{"compound": "Ir in place of one Si atom 6.1 Å below the Si-terminated CoSi2(111) surface", "method": "rev-vdW-DF2", "signed vertical distance of Ir above the clean slab's top atoms [Å]": -6.05, "Ir displacement from the ideal lattice site [Å]": 0.04, "Ir–Co NN distance [Å]": 2.34, "Ir–Si NN distance [Å]": 2.68, "Ir Bader charge [e]": -0.54, "Δr_max (host atoms) [Å]": 0.09}
{"compound": "Ir_Al defect 4.9 Å beneath the Al/Sc-terminated (111) surface of Al₃Sc", "method": "rev-vdW-DF2", "signed vertical distance of Ir above the clean slab's top atoms [Å]": -4.93, "Ir displacement from the ideal lattice site [Å]": 0.04, "Ir–Al NN distance [Å]": 2.76, "Ir–Sc NN distance [Å]": 2.92, "Ir Bader charge [e]": -3.02, "Δr_max (host atoms) [Å]": 0.17}
{"compound": "Ir substituting for one Ti atom at a depth of 1.0 Å in Si-terminated C54 TiSi₂(111)", "system": "axes a < b < c", "method": "rev-vdW-DF2", "remark": "the clean surface is partly reconstructed", "signed vertical distance of Ir above the clean slab's top atoms [Å]": -1.23, "Ir displacement from the ideal lattice site [Å]": 0.27, "Ir–Si NN distance [Å]": 2.42, "Ir Bader charge [e]": -1.47, "Δr_max (host atoms) [Å]": 0.23}
{"compound": "one Ir atom filling a monovacancy 2.2 Å beneath the W(110) surface", "method": "rev-vdW-DF2", "signed vertical distance of Ir above the clean slab's top atoms [Å]": -2.24, "Ir displacement from the ideal lattice site [Å]": 0.08, "Ir–W NN distance [Å]": 2.73, "Ir Bader charge [e]": -1.08, "Δr_max (host atoms) [Å]": 0.07}
{"compound": "single Ir-for-Si substitution 0.3 Å under the mixed Ni–Si termination of NiSi(111)", "system": "axes b < a < c, Ir relaxes off the site", "method": "rev-vdW-DF2", "signed vertical distance of Ir above the clean slab's top atoms [Å]": -0.72, "Ir displacement from the ideal lattice site [Å]": 1.60, "Ir–Si NN distance [Å]": 2.24, "Ir–Ni NN distance [Å]": 2.40, "Ir Bader charge [e]": -1.37, "Δr_max (host atoms) [Å]": 0.76}